## AlCl3F(a) → AlCl2F(a) + Cl(a) on the Al-terminated (110) face of Al3Ta
rev-vdW-DF2 results
remark: this method missed its lab check
reaction barrier measured from the adsorbed reactant: 0.02 eV

## Cu (Fm$\bar{3}$m), substitutional Cl-Cl pair on Cu sites, supercell size: 108 sites
PBEsol on rescaled r2SCAN geometries results
remark: not checked against measurements; the two sharing one site, which wasn't tried, may be lower; the interaction reaches far, so further shells and periodic images may matter; only an order of magnitude, with no vibrational entropy
log₁₀ K$_{eq}$ for the pairing reaction X + Y ⇌ XY at 100 °C (dilute limit, concentrations normalized per host atom): 8.3
log₁₀ K$_{eq}$ for the pairing reaction X + Y ⇌ XY at 400 °C (dilute limit, concentrations normalized per host atom): 4.9